Calculated properties

| compound | system | method | result |
|---|---|---|---|
| cyclo[C(CHO)CHCHCHCH]_ad + O_ad → cyclo[C(CO)CHCHCHCH]_ad + OH_ad on the (100) surface of Ir | - | rev-vdW-DF2 | C-H distance in the transition state (breaking bond) 1.43 Å; H-O distance in the transition state (forming bond) 1.19 Å; magnitude of the transition state's imaginary frequency (rigid slab) 1330 cm-1; net Bader charge on the adsorbate in the transition state -1.07 e; zero-point correction to the forward barrier -0.13 eV |
| surface reaction Rh(hfac)(CO)2* -> Rh(CF3C(O)CC(CF3)O)(CO)2* + H* over the (211) facet of Rh precovered with 5.6 O per nm² | 1.78 nm² cell, hfac: hexafluoroacetylacetonate | rev-vdW-DF2 | C-H distance in the transition state (breaking bond) 1.72 Å; magnitude of the transition state's imaginary frequency (rigid slab) 813 cm-1; net Bader charge on the adsorbate in the transition state -0.56 e; zero-point correction to the forward barrier -0.21 eV |
| reaction chd* → cyclo[CH2CHCHCHCHCH]* + H* on Ru(0001) precovered with 1.9 (Cp) per nm² | 1.59 nm² cell, chd: 1,3-cyclohexadiene | rev-vdW-DF2 | C-H distance in the transition state (breaking bond) 1.38 Å; magnitude of the transition state's imaginary frequency (rigid slab) 543 cm-1; net Bader charge on the adsorbate in the transition state -0.48 e; zero-point correction to the forward barrier -0.13 eV |
| dissociation of adsorbed CH3C(CH)O into adsorbed CH3C(C)O and H on Pt(111) | - | rev-vdW-DF2 | C-H distance in the transition state (breaking bond) 1.42 Å; magnitude of the transition state's imaginary frequency (rigid slab) 515 cm-1; net Bader charge on the adsorbate in the transition state -0.15 e; zero-point correction to the forward barrier -0.17 eV |
| the reaction Sc(acac)3* → Sc(CH3C(O)CHC(CH2)O)(acac)2* + H* on Al/Sc-terminated Al3Sc(111) precovered with 4.9 CH3 per nm² | 2.03 nm² cell, acac: acetylacetonate | rev-vdW-DF2 | C-H distance in the transition state (breaking bond) 1.61 Å; magnitude of the transition state's imaginary frequency (rigid slab) 1175 cm-1; net Bader charge on the adsorbate in the transition state -3.24 e; zero-point correction to the forward barrier -0.18 eV |